Compound	Symmetry	Functional	Result	measured
BaPaTaO6	P-31c, No. 163	DFT (r2SCAN)	effective electron mass in the c direction 49 m₀	-
Li5VO(PO4)2	Ibam	r²SCAN+U	effective electron mass in the c direction 1.1 m₀	-
K2AgVS4	Fddd	r²SCAN+rVV10	me* along b 3.5 m₀; me* along a 4.0 m₀; effective electron mass in the c direction 13 m₀	-
BaGe7P12	R-3, No. 148	DFT (r2SCAN)	electron effective mass in the ab plane 1.0 m₀; effective electron mass in the c direction 0.60 m₀	-
ordered In0.125Ga0.875N	Cm, No. 8	DFT (r2SCAN)	electron m* at 2° relative to the a axis 0.16 m₀; electron effective mass at 2° from the normal to the ab plane 0.18 m₀; me* along b 0.18 m₀	-
SrLuSi4N7	P63mc	DFT (r2SCAN)	electron effective mass in the ab plane 0.48 m₀; effective electron mass in the c direction 0.61 m₀	-
Sr7SnP6	Ibam	r²SCAN+rVV10	me* along a 0.25 m₀; me* along b 0.29 m₀; effective electron mass in the c direction 0.36 m₀	-
LiCa3FeO6	R-3c, No. 167	r²SCAN+U	electron effective mass in the ab plane 3.3 m₀; effective electron mass in the c direction 3.5 m₀	-
YCuO3	Pnma, No. 62	DFT (r2SCAN)	me* along b 0.87 m₀; effective electron mass in the c direction 2.0 m₀; me* along a 2.8 m₀	-
ordered ZnTe0.2Se0.8	R3m, No. 160	DFT (r2SCAN)	electron effective mass in the ab plane 0.13 m₀; effective electron mass in the c direction 0.13 m₀	-
NdEuCuS3	Pnma, No. 62	DFT (r2SCAN)	me* along b 0.62 m₀; me* along a 1.9 m₀; effective electron mass in the c direction 2.1 m₀	-
Sr3CoNb2O9	C2/m	r²SCAN+U	me* at 15° from [101] 0.87 m₀; me* along b 0.96 m₀; me* at 5° from [10−1] 1.1 m₀	-
PbS (lead sulfide)	P63mc, No. 186	r²SCAN+rVV10	electron effective mass in the ab plane 0.26 m₀; effective electron mass in the c direction 0.18 m₀	PbS (Fm-3m): electron mass = 0.16 m_e (300 K, n-type, 1-17e17 cm-3, apparent Faraday mass assuming spherical energy surfaces, Faraday rotation); PbS (halite, Fm-3m): electron mass = 0.16 m_e (density-of-states)
Li5Mn3Fe2O10	P-1, No. 2	r²SCAN+U	me* at 12° from [110] 2.9 m₀; me* at 12° from [1−10] 9.9 m₀	-
RbLiPtCl6	P312, No. 149	r²SCAN+rVV10	electron effective mass in the ab plane 8.8 m₀; effective electron mass in the c direction 7.3 m₀	-
FrTaCl6	C2/c, No. 15	r²SCAN+rVV10	electron effective mass at 3° from the normal to the ab plane 3.5 m₀; me* along b 3.9 m₀; electron m* at 3° relative to the a axis 4.8 m₀	-